Calculated properties

GGA-PBEsol run on cubic RuAl in Pm-3m, no. 221, atomic Cl_ads on the (110) face, surface: vicinal (5 4 -1) (no reconstruction), step-edge direction: [1-11], terrace width: 10.9 Å, coverage: 1 Cl per 10.3 Å of step, adsorption site: step, coordination: 1 Ru (step edge) + 1 Ru (terrace) (remark: not checked against measurements; on a coarse k-mesh; may be a saddle) finished: energy above its best site at the step = 0.26 eV
GGA-PBEsol run on NiAl in Pm-3m, adsorbed atomic O on the (110) surface, unreconstructed, with the step along [1-11], on the vicinal (5 4 -1) surface with terraces 10.5 Å wide, one O per 9.9 Å of step, with O at the step, bonded to 1 Al of the step's foot, 1 Al of the step's edge, 1 Al of the terrace and 1 Ni of the step's foot (remark: not checked against measurements; on a coarse k-mesh; may be a saddle) finished: energy above its best site at the step = 0.31 eV